PBEsol+D3(BJ) predicts that AuCs2PBr6 (P4/mmm, no. 123) (remark: doubtful: the k-mesh, or the interpolation on it, may be too coarse) has a density of states within about 0.2 eV of the Fermi level of 0.142 states/eV per atom.
WC predicts that AuCuTe (Cmcm, no. 63) has a density of states within about 0.2 eV of the Fermi level of 0.225 states/eV per atom.
PBEsol gives NiAgAsCl (R3m, no. 160) a density of states within about 0.2 eV of the Fermi level of 0.660 states/eV per atom and a mean Fermi velocity of 2.812 10⁵ m/s.
LDA gives Al3Ag (P4/mmm, no. 123) (-2% (001) biaxial strain) (remark: doubtful) a density of states within about 0.2 eV of the Fermi level of 0.349 states/eV per atom and a mean Fermi velocity of 9.797 10⁵ m/s.
PBEsol predicts that Ta2NbV2C5 (Immm, no. 71) has a density of states within about 0.2 eV of the Fermi level of 0.460 states/eV per atom.
WC predicts that YCaSbS (P4/mmm, no. 123) has a density of states within about 0.2 eV of the Fermi level of 0.052 states/eV per atom.
PBEsol gives NiSc6Te2 (P-62m, no. 189) (ε_[11-20] = -2.4%, uniaxial) a density of states within about 0.2 eV of the Fermi level of 1.179 states/eV per atom, an energy relative to the unstrained cell of 2.143 meV/atom and a uniaxial stress, positive in tension of -1.955 GPa.
PBE predicts that PtWZr2Si4 (Pm, no. 6) has a density of states within about 0.2 eV of the Fermi level of 0.398 states/eV per atom.
PW91 gives TaTiO4 (I-4m2, no. 119) a density of states within about 0.2 eV of the Fermi level of 0.681 states/eV per atom, a spin polarisation near the Fermi level of 89.59 % and a largest spin moment on one atom of 0.669 μB.
PBEsol predicts that Ga2Ni3Ti3B (Amm2, no. 38) (+2% (001) biaxial strain) has a density of states within about 0.2 eV of the Fermi level of 0.804 states/eV per atom, an energy relative to the unstrained cell of 5.976 meV/atom and a mean in-plane stress, positive in tension of 3.791 GPa.
PBE predicts that a sheet of CuBr2 has a density of states within about 0.2 eV of the Fermi level of 1.761 states/eV per atom and a largest spin moment on one atom of 0.000 μB.
PBEsol gives Al4CuRu (Cmmm, no. 65) (-1% (100) biaxial strain) a density of states within about 0.2 eV of the Fermi level of 0.325 states/eV per atom, an energy relative to the unstrained cell of 2.324 meV/atom and a mean in-plane stress, positive in tension of -2.728 GPa.